First-principles data

With a mean-field microkinetic model on r2SCAN+rVV10//rev-vdW-DF2 (worse than guessing on published processes), we obtain for thermal ALD of Mo on Mo(110) from Mo(PhEt)2, then O3, then H2 (doses: 10 Pa for 2 s then 100 Pa for 10 s then 100 Pa for 10 s, with 5 s purges, PhEt: ethylbenzene) (remark: this model missed its lab check; the model has no sink for the precursor's carbon, so any that stays limits growth; saturation is unsure, as dense layers rebuild the surface; self-limited growth) a net Mo growth per cycle (400 °C) of 1.1 atoms/nm².